HfZrCoSi2 (I-4m2) by MS0 → near-Fermi-level density of states (DOS, window half-width ≈ 0.2 eV) 0.535 states/eV per atom, spin polarization near E<sub>F</sub> 31.10 %, maximum local spin moment 1.425 μ_B
AlBiO<sub>3</sub>, (100) film, about 8 Å thick (on the ordered crystal's own axes), with Sc for the outermost Bi by hybrid DFT (HSE06) → electron affinity χ 2.80 eV
Ga<sub>3</sub>PSb<sub>2</sub> (P3m1), Ge on the Ga site (Ge<sub>Ga</sub>) (next to 1 P and 3 Sb), 16.7% Ge by DFT-PBEsol → near-Fermi-level density of states (DOS, window half-width ≈ 0.4 eV) 0.237 states/eV per atom
Sc2Mn3Al (R-3m), Lu substituting for Sc, 1 in 8 by MS-PBEl (remark: doubtful: it includes the strain energy of another functional's geometry) → substitutional energy 0.33 eV